At the PBEsol ΔSCF on r2SCAN+rVV10 geometries level, a C atom (in C13H17HfO; bonded to H, 2 C and Hf; one of 8 alike) of the adsorbed product of the step O-H* + Hf(MeCp)2Me(OMe) → O-Hf(MeCp)2(OMe)* + CH4 on silanol-terminated SiO₂ (α-cristobalite, (101) face) with 4.9 single ≡Si–OH sites per nm² (coverage 0.61 × 10¹⁴ cm⁻²) (remark: its lab check passed, but had no case like this; the product may have lower forms) shows an EB(C 1s) (adsorbate-free surface E_vac = 0, calibrated to one experimental line) of 290.16 eV.